crystal & case & functional & remark & result \\
\hline
amorphous InGaZnO4 of low density (5.53 g/cm³) & In atom (bonded to 5 O; 3.96 Å from the defect) at an O vacancy holding two H (charge +2; as one H on metal and a hydroxyl; the missing O was bonded to 2 In and 2 Zn; nearest metals In at 1.9 Å, In at 2.1 Å, Zn at 2.4 Å, Zn at 3.1 Å and Ga at 3.6 Å) & LAK on r2SCAN geometries & such values missed their lab check, which had only other elements; a learned potential made the glass & C_Q (e²qQ/h) of ¹¹⁵In 295 MHz \\
amorphous In-Ga-Zn oxide (In:Ga:Zn = 1:3:2) & In atom (bonded to 6 O at 2.05 to 2.46 Å), defect-free, quenched sample 7 & r²SCAN & such values missed their lab check, which had only other elements; a learned potential made the glass; the sign means little, as η is near 1 & C_Q (e²qQ/h) of ¹¹⁵In 289 MHz; quadrupole asymmetry parameter η 0.94 \\
a-InGaZnO (In:Ga:Zn = 3:1:2) & In atom (bonded to 6 O; 3.56 Å from the defect) at an O vacancy (charge 0; the missing O was bonded to 3 In and 1 Zn; nearest metals Zn at 1.5 Å, In at 2.0 Å, In at 2.4 Å, In at 2.7 Å and In at 3.4 Å) & LAK on r2SCAN geometries & such values missed their lab check, which had only other elements; a learned potential made the glass; includes a lasting rearrangement of the glass & C_Q (e²qQ/h) of ¹¹⁵In -90 MHz \\
amorphous In2O3 (a-In2O3) & In atom (bonded to 4 O at 2.04 to 2.14 Å), defect-free, melt-quenched sample 3 & HSE06 on r2SCAN geometries & such values missed their lab check, which had only other elements; a learned potential made the glass & C_Q (e²qQ/h) of ¹¹⁵In -218 MHz \\
a-InGaZnO (In:Ga:Zn = 1:1:4) & In atom (bonded to 5 O; to 6 O without the defect; 3.54 Å from the defect) at an O vacancy (charge 0; the missing O was bonded to 4 Zn; nearest metals Zn at 1.5 Å, Zn at 1.8 Å, Zn at 1.9 Å, Zn at 3.2 Å and Zn at 3.3 Å) & r²SCAN & such values missed their lab check, which had only other elements; a learned potential made the glass & C_Q (e²qQ/h) of ¹¹⁵In -185 MHz; quadrupole asymmetry parameter η 0.63 \\
a-InGaZnO (In:Ga:Zn = 10:1:1) & In atom (bonded to 5 O; 3.08 Å from the defect) at an O vacancy (charge 0; the missing O was bonded to 3 In; nearest metals In at 1.7 Å, In at 2.1 Å, In at 2.1 Å, In at 3.1 Å and In at 3.6 Å) & LAK on r2SCAN geometries & such values missed their lab check, which had only other elements; a learned potential made the glass; the sign means little, as η is near 1 & C_Q (e²qQ/h) of ¹¹⁵In -190 MHz \\
amorphous In-Ga-Zn oxide (In:Ga:Zn = 4:1:1) & In atom (bonded to 5 O and 1 H; to 6 O without the defect; 2.25 Å from the defect) at an O vacancy holding one H (charge +1; as H on metal; the missing O was bonded to 3 In and 1 Zn; nearest metals In at 2.0 Å, In at 2.2 Å, Zn at 2.3 Å, In at 2.4 Å and Zn at 3.2 Å) & LAK on r2SCAN geometries & such values missed their lab check, which had only other elements; a learned potential made the glass; the sign means little, as η is near 1 & C_Q (e²qQ/h) of ¹¹⁵In -248 MHz \\
amorphous In-Ga-Zn oxide (In:Ga:Zn = 5:1:6) & In atom (bonded to 6 O; 3.70 Å from the defect) at an O vacancy (charge +2; the missing O was bonded to 2 In and 2 Zn; nearest metals Zn at 1.9 Å, In at 2.2 Å, In at 2.3 Å, Zn at 2.6 Å and Ga at 3.2 Å) & r²SCAN & such values missed their lab check, which had only other elements; a learned potential made the glass & C_Q (e²qQ/h) of ¹¹⁵In -135 MHz; quadrupole asymmetry parameter η 0.71 \\
a-InGaZnO (In:Ga:Zn = 2:1:1) & In atom (bonded to 6 O; 2.87 Å from the defect) at interstitial H (charge +1; as a hydroxyl; nearest metals In at 2.6 Å, Ga at 2.6 Å, In at 2.7 Å, Ga at 2.8 Å and In at 2.8 Å) & LAK on r2SCAN geometries & such values missed their lab check, which had only other elements; a learned potential made the glass & C_Q (e²qQ/h) of ¹¹⁵In -363 MHz \\
a-InGaZnO (In:Ga:Zn = 2:2:1) & In atom (bonded to 6 O; to 5 O without the defect; 2.94 Å from the defect) at interstitial H (charge -1; as a hydroxyl; nearest metals In at 2.6 Å, Ga at 2.7 Å, In at 2.8 Å, In at 2.9 Å and In at 2.9 Å) & LAK on r2SCAN geometries & such values missed their lab check, which had only other elements; a learned potential made the glass; the structure isn't a minimum in HSE06; metals trap two of the electrons, and in HSE06 such forms are almost never as stable as charge +1; includes a lasting rearrangement of the glass; the sign means little, as η is near 1 & C_Q (e²qQ/h) of ¹¹⁵In 178 MHz \\
amorphous ternary oxide containing indium and zinc in a mole ratio of 5 to 1 & In atom (bonded to 5 O at 2.00 to 2.24 Å), defect-free, melt-quenched sample 2 & HSE06 on r2SCAN geometries & such values missed their lab check, which had only other elements; a learned potential made the glass & C_Q (e²qQ/h) of ¹¹⁵In -228 MHz \\
a-InGaZnO (In:Ga:Zn = 4:2:3) & In atom (with a share of the trapped electrons; neighbours O at 2.09, 2.27 and 2.37 Å; nearest metal Zn at 2.74 Å; 2.63 Å from the defect) at interstitial H (charge -1; as a hydroxyl; nearest metals Zn at 2.5 Å, Zn at 2.5 Å, In at 2.6 Å, In at 2.9 Å and In at 3.0 Å) & LAK on r2SCAN geometries & such values missed their lab check, which had only other elements; a learned potential made the glass; it may ionize in a larger cell; metals trap two of the electrons, and in HSE06 such forms are almost never as stable as charge +1 & C_Q (e²qQ/h) of ¹¹⁵In -429 MHz; quadrupole asymmetry parameter η 0.35 \\
amorphous ternary oxide containing indium and zinc in a mole ratio of 2 to 1 & In atom (bonded to 6 O; 2.92 Å from the defect) at an O vacancy holding two H (charge +2; as one H on metal and a hydroxyl; the missing O was bonded to 4 In; nearest metals In at 2.1 Å, In at 2.2 Å, In at 2.7 Å, In at 3.1 Å and In at 3.5 Å) & r²SCAN & such values missed their lab check, which had only other elements; a learned potential made the glass & C_Q (e²qQ/h) of ¹¹⁵In -210 MHz; quadrupole asymmetry parameter η 0.47 \\
amorphous In-Zn oxide (In:Zn = 1:3) & In atom (bonded to 5 O at 2.03 to 2.35 Å), defect-free, quenched sample 4 & HSE06 on r2SCAN geometries & such values missed their lab check, which had only other elements; a learned potential made the glass & C_Q (e²qQ/h) of ¹¹⁵In 300 MHz \\
amorphous ternary oxide containing indium and gallium in a mole ratio of 3 to 1 & In atom (bonded to 4 O at 2.02 to 2.09 Å), defect-free, melt-quenched sample 1 & r²SCAN & such values missed their lab check, which had only other elements; a learned potential made the glass & C_Q (e²qQ/h) of ¹¹⁵In -291 MHz; quadrupole asymmetry parameter η 0.34 \\
amorphous ternary oxide containing indium and zinc in a mole ratio of 1 to 1 & In atom (bonded to 5 O; to 6 O without the defect; 2.58 Å from the defect) at interstitial H (charge -1; as a hydroxyl; nearest metals In at 2.6 Å, Zn at 2.6 Å, In at 2.6 Å, Zn at 2.7 Å and In at 2.9 Å) & HSE06 on r2SCAN geometries & such values missed their lab check, which had only other elements; a learned potential made the glass; it may ionize in a larger cell; metals trap two of the electrons, and in HSE06 such forms are almost never as stable as charge +1 & C_Q (e²qQ/h) of ¹¹⁵In -163 MHz \\